Calculated properties

## YGaO3 in I4/mcm
SevenNet-0 (machine-learned potential) results
mean atomic volume: 11.3 A^3/atom